DFT results

Compound & System & Method & Remark & Initial-state Ga 1s core-level binding energy shift relative to the Ga average in the defect-free film [eV] & Initial-state gallium 1s core-electron binding energy minus that of the same atom without the defect [eV] \\
\hline
a-Ga-Zn-O (cation ratio Ga:Zn = 5:1) & Ga atom (bonded to 5 O; to 4 O without the defect; 3.77 Å from the defect) at an O vacancy (charge 0; the missing O was bonded to 2 Ga and 1 Zn; nearest metals Ga at 1.3 Å, Zn at 1.8 Å, Ga at 2.4 Å, Ga at 2.9 Å and Zn at 3.5 Å) & DFT-r2SCAN & not checked against measurements; a learned potential made the glass; with the core hole its sign may differ & 0.06 & 0.38 \\